DFT results

At the ωB97M-V/SMD//B3LYP-D4 level, the intermediate in the aqueous cleavage of the Ti-N bond of Ti(OOH)(OH)2-NHTi(OH)3 (a cluster model of titanium nitride in peroxide) by HF2⁻ (3 further explicit waters, etchant at 1 mol/L, a path on which the metal first binds the new group; at this point: with the bond whole and a new group other than water on the metal) shows a Wiberg bond order between the central Ti and the leaving N of 0.56, a q_IAO(central Ti) of 1.52 e, an intrinsic atomic orbital (IAO) charge of the departing nitrogen of -0.94 e and a Ti–F Wiberg index for the newly created bond of 0.74.